Relaxed structures from a DFT study of the ligand transfer F* + SiCl2(CH3)2 → Cl* + SiFCl(CH3)2, which hands Cl to a top Pb atom (originally bonded to 7 F) on β-PbF2(111)

They can include metastable forms and reference structures, such as a clean host or a free molecule. Learned potentials proposed many of the starting structures, and made any amorphous part.

A slab (C2Cl2F54H6Pb27Si), relaxed in r2SCAN+rVV10 with the first 18 atoms held:
92
Lattice="12.4969 0 0 6.2484 10.8226 0 0 0 27.5" pbc="T T F"
F 4.166 0.001 6.001
F 8.331 0.001 6
F 12.496 0.004 6
F 2.083 3.609 6.001
F 6.249 3.609 6
F 10.413 3.61 6.001
F 4.167 7.217 6
F 8.331 7.219 6
F 12.497 7.216 6.001
Pb 4.162 2.405 6.655
Pb 8.329 2.406 6.654
Pb 12.493 2.402 6.655
Pb 6.244 6.012 6.654
Pb 10.411 6.012 6.655
Pb 14.575 6.012 6.655
Pb 8.329 9.618 6.656
Pb 12.495 9.621 6.655
Pb 16.66 9.619 6.654
F 6.25 1.204 7.526
F 12.492 4.811 7.548
F 2.077 1.208 7.562
F 10.422 1.207 7.556
F 4.159 4.815 7.554
F 8.337 4.816 7.554
F 6.244 8.419 7.626
F 10.413 8.414 7.563
F 14.581 8.411 7.554
F 4.213 2.38 9.07
F 8.299 2.387 9.066
F 12.491 2.42 9.095
F 6.251 5.958 9.122
F 10.421 6.007 9.094
F 14.548 6 9.095
F 8.375 9.646 9.126
F 12.497 9.673 9.067
F 16.616 9.651 9.122
Pb 6.256 1.208 9.929
Pb 2.084 1.18 10.013
Pb 10.42 1.192 10.01
Pb 4.181 4.811 10.002
Pb 8.321 4.819 10.009
Pb 12.491 4.811 10.003
Pb 10.397 8.431 10.011
Pb 14.586 8.429 9.999
Pb 6.218 8.413 10.242
F 16.503 7.125 10.701
F 12.496 0.217 10.815
F 8.525 7.102 10.834
F 4.248 0.044 10.941
F 8.271 0.042 11.012
F 6.257 3.537 11.003
F 10.43 3.618 10.972
F 14.537 3.616 10.974
F 12.481 7.187 10.975
F 6.23 6.689 12.171
F 7.695 9.257 12.2
F 17.229 9.28 12.174
F 10.441 1.224 12.545
F 4.15 4.761 12.523
F 8.363 4.827 12.544
F 12.473 4.812 12.534
F 14.553 8.409 12.526
F 2.071 1.188 12.557
F 6.304 1.251 12.565
F 10.374 8.397 12.567
Pb 8.325 7.211 13.233
Pb 16.61 7.188 13.206
Pb 8.326 0.022 13.323
Pb 12.494 0.003 13.252
Pb 4.254 0.05 13.307
Pb 6.259 3.556 13.327
Pb 10.448 3.632 13.398
Pb 14.546 3.612 13.389
Pb 12.484 7.184 13.393
F 12.538 9.747 13.902
F 8.242 2.344 13.984
F 4.298 2.361 13.992
F 14.482 5.956 14.046
F 12.496 2.461 14.051
F 10.452 5.997 14.1
F 8.673 9.722 15.136
Cl 5.896 8.338 15.194
H 9.703 7.142 16.229
Si 8.935 9.426 16.709
H 8.041 7.169 16.861
C 9.037 7.608 16.961
Cl 10.81 10.253 16.992
H 1.447 0.592 17.395
H 6.7 9.948 17.498
C 7.693 10.362 17.684
H 9.422 7.384 17.957
H 7.91 10.304 18.753

A slab (C2Cl2F54H6Pb27Si), relaxed in r2SCAN+rVV10 with the first 18 atoms held:
92
Lattice="12.4969 0 0 6.2484 10.8226 0 0 0 27.5" pbc="T T F"
F 4.166 0.001 6.001
F 8.331 0.001 6
F 12.496 0.004 6
F 2.083 3.609 6.001
F 6.249 3.609 6
F 10.413 3.61 6.001
F 4.167 7.217 6
F 8.331 7.219 6
F 12.497 7.216 6.001
Pb 4.162 2.405 6.655
Pb 8.329 2.406 6.654
Pb 12.493 2.402 6.655
Pb 6.244 6.012 6.654
Pb 10.411 6.012 6.655
Pb 14.575 6.012 6.655
Pb 8.329 9.618 6.656
Pb 12.495 9.621 6.655
Pb 16.66 9.619 6.654
F 2.083 1.205 7.55
F 6.247 1.204 7.542
F 10.414 1.205 7.548
F 4.167 4.811 7.549
F 8.331 4.811 7.548
F 12.497 4.813 7.55
F 6.249 8.419 7.55
F 10.413 8.42 7.549
F 14.58 8.419 7.548
F 4.161 2.407 9.111
F 8.329 2.406 9.112
F 12.495 2.402 9.113
F 6.246 6.016 9.112
F 10.412 6.013 9.112
F 14.581 6.014 9.113
F 8.328 9.62 9.114
F 12.496 9.621 9.112
F 16.666 9.618 9.113
Pb 2.08 1.204 10.022
Pb 6.239 1.208 10.003
Pb 10.418 1.207 10.024
Pb 4.163 4.811 10.021
Pb 8.333 4.811 10.025
Pb 12.494 4.811 10.028
Pb 6.248 8.417 10.022
Pb 10.414 8.416 10.025
Pb 14.578 8.411 10.023
F 4.16 0.001 10.929
F 8.324 0.004 10.91
F 2.084 3.606 10.935
F 6.245 3.611 10.928
F 10.416 3.618 10.928
F 4.166 7.216 10.933
F 8.338 7.211 10.942
F 12.489 7.207 10.928
F 6.247 10.82 10.935
F 2.076 1.203 12.497
F 6.24 1.206 12.476
F 10.401 1.247 12.491
F 4.162 4.813 12.496
F 8.335 4.8 12.498
F 12.503 4.806 12.501
F 6.261 8.41 12.501
F 10.426 8.419 12.498
F 14.535 8.407 12.491
Pb 8.29 0.023 13.339
Pb 4.164 0.001 13.387
Pb 6.245 3.609 13.386
Pb 10.416 3.599 13.399
Pb 14.573 3.611 13.397
Pb 4.189 7.202 13.387
Pb 8.341 7.208 13.397
Pb 12.503 7.216 13.399
Pb 6.272 10.807 13.387
F 16.616 9.646 13.87
F 4.162 2.406 14.036
F 6.251 5.995 14.003
F 10.413 6.014 14.042
F 8.346 9.626 14.004
F 8.328 2.407 14.07
F 12.499 2.402 14.067
F 14.583 6.012 14.065
F 12.494 9.623 14.073
H 10.388 0.705 15.523
H 14.978 8.673 15.508
Cl 5.819 8.633 16.315
C 10.452 0.572 16.604
C 15.115 8.683 16.59
H 15.162 7.651 16.941
H 11.376 1.033 16.955
H 14.239 9.155 17.041
H 9.613 1.102 17.064
Si 16.644 9.606 17.071
Cl 16.811 9.499 19.122

A slab (C2Cl2F54H6Pb27Si), relaxed in r2SCAN+rVV10 with the first 18 atoms held:
92
Lattice="12.4969 0 0 6.2484 10.8226 0 0 0 27.5" pbc="T T F"
F 4.166 0.001 6.001
F 8.331 0.001 6
F 12.496 0.004 6
F 2.083 3.609 6.001
F 6.249 3.609 6
F 10.413 3.61 6.001
F 4.167 7.217 6
F 8.331 7.219 6
F 12.497 7.216 6.001
Pb 4.162 2.405 6.655
Pb 8.329 2.406 6.654
Pb 12.493 2.402 6.655
Pb 6.244 6.012 6.654
Pb 10.411 6.012 6.655
Pb 14.575 6.012 6.655
Pb 8.329 9.618 6.656
Pb 12.495 9.621 6.655
Pb 16.66 9.619 6.654
F 4.177 4.805 7.537
F 12.485 4.806 7.538
F 14.579 8.432 7.543
F 2.081 1.203 7.554
F 6.253 1.205 7.574
F 10.409 1.207 7.575
F 8.333 4.806 7.569
F 6.249 8.423 7.555
F 10.413 8.421 7.555
F 4.158 2.396 9.113
F 8.329 2.407 9.06
F 12.498 2.4 9.113
F 6.249 6.024 9.109
F 10.411 6.022 9.111
F 14.579 6.018 9.067
F 8.332 9.618 9.119
F 12.494 9.622 9.113
F 16.662 9.618 9.111
Pb 2.08 1.193 10.035
Pb 6.29 1.221 10.014
Pb 10.366 1.229 10.023
Pb 4.153 4.817 10.013
Pb 8.337 4.76 10.004
Pb 12.503 4.813 10.005
Pb 6.251 8.423 10.036
Pb 10.407 8.422 10.034
Pb 14.582 8.41 10.011
F 6.172 3.653 10.786
F 10.491 3.653 10.798
F 14.583 10.728 10.844
F 4.165 0.005 10.959
F 2.08 3.575 10.952
F 4.19 7.244 10.962
F 8.331 7.226 10.974
F 12.476 7.23 10.967
F 18.73 10.82 10.977
F 8.325 2.431 12.093
F 2.034 1.15 12.523
F 6.097 1.059 12.535
F 10.588 1.095 12.536
F 12.506 4.821 12.498
F 4.132 4.878 12.492
F 8.333 5.042 12.518
F 6.3 8.443 12.531
F 10.375 8.424 12.522
F 14.585 8.397 12.519
Pb 6.394 3.541 13.246
Pb 8.331 0.059 13.316
Pb 10.327 3.562 13.299
Pb 4.258 0.042 13.39
Pb 12.409 0.052 13.396
Pb 14.554 3.601 13.372
Pb 8.327 7.128 13.389
Pb 4.157 7.185 13.382
Pb 12.501 7.199 13.38
F 4.2 2.409 13.787
F 12.425 2.385 13.995
F 6.31 5.975 14.008
F 10.358 5.98 14.005
F 12.503 9.64 13.971
F 16.65 9.678 14.006
F 14.587 6.013 14.061
Cl 8.331 2.478 15.255
H 4.517 4.108 15.631
F 5.241 0.98 15.925
Cl 2.438 1.689 16.433
C 4.904 3.742 16.581
H 5.993 3.845 16.579
Si 4.443 1.986 16.887
H 4.504 4.374 17.377
C 4.745 1.414 18.611
H 4.491 0.36 18.723
H 5.802 1.539 18.858
H 4.155 1.988 19.327

A slab (C2Cl2F54H6Pb27Si), relaxed in r2SCAN+rVV10 with the first 18 atoms held:
92
Lattice="12.4969 0 0 6.2484 10.8226 0 0 0 27.5" pbc="T T F"
F 4.166 0.001 6.001
F 8.331 0.001 6
F 12.496 0.004 6
F 2.083 3.609 6.001
F 6.249 3.609 6
F 10.413 3.61 6.001
F 4.167 7.217 6
F 8.331 7.219 6
F 12.497 7.216 6.001
Pb 4.162 2.405 6.655
Pb 8.329 2.406 6.654
Pb 12.493 2.402 6.655
Pb 6.244 6.012 6.654
Pb 10.411 6.012 6.655
Pb 14.575 6.012 6.655
Pb 8.329 9.618 6.656
Pb 12.495 9.621 6.655
Pb 16.66 9.619 6.654
F 6.253 1.203 7.541
F 2.074 1.213 7.553
F 10.416 1.21 7.565
F 4.158 4.817 7.555
F 8.338 4.808 7.564
F 12.494 4.813 7.552
F 6.245 8.419 7.595
F 10.419 8.411 7.557
F 14.579 8.413 7.554
F 4.21 2.38 9.075
F 8.29 2.387 9.075
F 12.491 2.431 9.091
F 6.262 5.952 9.128
F 10.422 6.005 9.087
F 14.541 5.995 9.093
F 8.39 9.648 9.125
F 12.49 9.667 9.071
F 16.618 9.655 9.117
Pb 2.086 1.186 10.008
Pb 6.254 1.203 9.956
Pb 10.398 1.176 10.001
Pb 4.186 4.814 10.004
Pb 8.307 4.802 10.003
Pb 12.489 4.811 10.001
Pb 10.41 8.438 10.003
Pb 14.591 8.444 9.986
Pb 6.239 8.422 10.287
F 16.476 7.11 10.747
F 12.5 0.262 10.832
F 8.586 7.07 10.883
F 4.226 0.013 11.005
F 8.27 0.038 10.972
F 6.271 3.544 10.993
F 10.412 3.604 11.009
F 14.534 3.631 10.963
F 12.494 7.199 10.982
F 17.258 9.288 12.082
F 6.265 6.755 12.165
F 7.71 9.254 12.184
F 2.121 1.256 12.528
F 4.134 4.748 12.524
F 12.479 4.823 12.546
F 14.577 8.399 12.526
F 10.45 1.176 12.567
F 6.1 1.263 12.573
F 8.343 4.868 12.576
F 10.397 8.38 12.555
Pb 12.422 0.054 13.246
Pb 8.381 7.178 13.204
Pb 16.565 7.245 13.213
Pb 4.207 0.064 13.336
Pb 6.213 3.541 13.35
Pb 10.416 3.624 13.393
Pb 14.554 3.615 13.367
Pb 12.481 7.193 13.383
Pb 14.597 10.795 13.385
F 8.225 2.349 13.889
F 12.478 9.739 13.94
F 12.48 2.418 13.958
F 10.431 6.001 14.007
F 14.546 6.011 14.018
F 4.233 2.36 14.108
F 6.087 6.272 15.152
Cl 16.699 9.503 15.236
H 3.46 5.289 16.206
Si 5.729 6.072 16.721
H 15.979 7.001 16.653
C 3.902 6.019 16.887
Cl 6.537 4.222 17.138
H 6.202 8.362 17.342
H 7.675 7.369 17.457
C 6.601 7.393 17.652
H 3.617 5.753 17.906
H 6.45 7.285 18.728

A slab (C2Cl2F54H6Pb27Si), relaxed in r2SCAN+rVV10 with the first 18 atoms held:
92
Lattice="12.4969 0 0 6.2484 10.8226 0 0 0 27.5" pbc="T T F"
F 4.166 0.001 6.001
F 8.331 0.001 6
F 12.496 0.004 6
F 2.083 3.609 6.001
F 6.249 3.609 6
F 10.413 3.61 6.001
F 4.167 7.217 6
F 8.331 7.219 6
F 12.497 7.216 6.001
Pb 4.162 2.405 6.655
Pb 8.329 2.406 6.654
Pb 12.493 2.402 6.655
Pb 6.244 6.012 6.654
Pb 10.411 6.012 6.655
Pb 14.575 6.012 6.655
Pb 8.329 9.618 6.656
Pb 12.495 9.621 6.655
Pb 16.66 9.619 6.654
F 6.251 1.203 7.541
F 2.074 1.211 7.556
F 10.416 1.208 7.562
F 4.158 4.817 7.554
F 8.339 4.81 7.552
F 12.495 4.813 7.553
F 6.249 8.42 7.602
F 10.419 8.413 7.552
F 14.578 8.414 7.562
F 4.204 2.383 9.076
F 8.286 2.389 9.072
F 12.497 2.434 9.091
F 6.251 5.951 9.128
F 10.428 6.005 9.086
F 14.552 5.993 9.092
F 8.39 9.65 9.128
F 16.627 9.642 9.123
F 12.489 9.671 9.07
Pb 2.079 1.187 10.011
Pb 6.249 1.204 9.954
Pb 10.399 1.177 10.002
Pb 4.177 4.821 10.009
Pb 8.309 4.799 9.99
Pb 12.491 4.813 10.005
Pb 10.416 8.443 9.989
Pb 14.594 8.444 10.002
Pb 6.232 8.423 10.29
F 12.496 0.246 10.826
F 8.555 7.089 10.824
F 16.458 7.098 10.807
F 8.269 0.035 10.932
F 4.224 0.01 11.002
F 6.271 3.555 11.006
F 10.426 3.602 10.991
F 14.53 3.634 10.976
F 12.506 7.203 10.993
F 17.264 9.273 12.11
F 6.259 6.737 12.19
F 7.711 9.254 12.208
F 2.114 1.259 12.538
F 4.13 4.746 12.531
F 8.372 4.841 12.538
F 10.408 8.363 12.538
F 10.431 1.189 12.558
F 6.084 1.303 12.57
F 12.454 4.835 12.555
F 14.597 8.405 12.557
Pb 8.397 7.179 13.157
Pb 4.188 0.063 13.336
Pb 12.412 0.061 13.264
Pb 6.202 3.557 13.338
Pb 16.571 7.258 13.263
Pb 8.329 -0.001 13.38
Pb 10.42 3.628 13.393
Pb 14.558 3.62 13.379
Pb 12.482 7.196 13.398
F 12.46 9.746 13.944
F 8.201 2.376 13.962
F 12.473 2.425 13.972
F 14.552 6.019 13.988
F 4.232 2.364 14.113
F 10.445 5.988 14.123
Cl 16.581 9.644 15.221
F 6.321 6.873 15.431
Cl 7.95 9.252 16.048
H 9.13 6.189 16.273
Si 7.088 7.482 16.712
C 8.445 6.306 17.119
H 8.035 5.324 17.369
H 5.103 8.546 17.603
H 9.024 6.661 17.973
C 5.847 7.857 18.008
H 5.34 6.943 18.326
H 6.316 8.314 18.881

A slab (ClF53Pb27), relaxed in r2SCAN+rVV10 with the first 18 atoms held:
81
Lattice="12.4969 0 0 6.2484 10.8226 0 0 0 27.5" pbc="T T F"
F 4.166 0.001 6.001
F 8.331 0.001 6
F 12.496 0.004 6
F 2.083 3.609 6.001
F 6.249 3.609 6
F 10.413 3.61 6.001
F 4.167 7.217 6
F 8.331 7.219 6
F 12.497 7.216 6.001
Pb 4.162 2.405 6.655
Pb 8.329 2.406 6.654
Pb 12.493 2.402 6.655
Pb 6.244 6.012 6.654
Pb 10.411 6.012 6.655
Pb 14.575 6.012 6.655
Pb 8.329 9.618 6.656
Pb 12.495 9.621 6.655
Pb 16.66 9.619 6.654
F 6.252 1.201 7.54
F 2.074 1.211 7.552
F 10.416 1.208 7.559
F 4.157 4.816 7.55
F 8.339 4.811 7.559
F 12.496 4.814 7.553
F 6.248 8.422 7.595
F 10.418 8.414 7.558
F 14.577 8.415 7.561
F 4.204 2.378 9.073
F 8.284 2.39 9.073
F 12.495 2.435 9.092
F 6.256 5.955 9.131
F 10.422 6.008 9.09
F 14.551 5.997 9.092
F 8.39 9.644 9.131
F 16.63 9.639 9.123
F 12.49 9.667 9.074
Pb 2.086 1.189 10.004
Pb 6.258 1.201 9.951
Pb 10.405 1.173 9.996
Pb 4.177 4.821 10.011
Pb 8.308 4.803 10.001
Pb 12.489 4.815 10.001
Pb 10.408 8.441 10.003
Pb 14.594 8.445 9.994
Pb 6.243 8.419 10.297
F 12.501 0.243 10.819
F 16.456 7.091 10.817
F 8.271 0.034 10.933
F 8.582 7.072 10.893
F 4.223 0.005 11.004
F 6.276 3.553 11.005
F 10.415 3.605 10.991
F 14.535 3.636 10.965
F 12.501 7.212 10.992
F 17.269 9.269 12.084
F 6.266 6.736 12.204
F 7.715 9.244 12.205
F 10.448 1.177 12.546
F 2.126 1.269 12.524
F 4.133 4.732 12.518
F 12.465 4.825 12.543
F 14.617 8.406 12.549
F 6.072 1.305 12.561
F 8.355 4.87 12.56
F 10.378 8.365 12.561
Pb 8.389 7.183 13.209
Pb 4.192 0.075 13.334
Pb 12.409 0.063 13.256
Pb 6.2 3.553 13.335
Pb 16.563 7.268 13.258
Pb 10.421 3.63 13.382
Pb 14.557 3.62 13.371
Pb 12.478 7.198 13.383
Pb 14.589 10.816 13.379
F 8.208 2.373 13.889
F 12.474 2.419 13.948
F 14.559 6.026 13.937
F 12.464 9.743 13.896
F 10.432 5.999 14.005
F 4.235 2.365 14.103
Cl 16.626 9.637 15.17
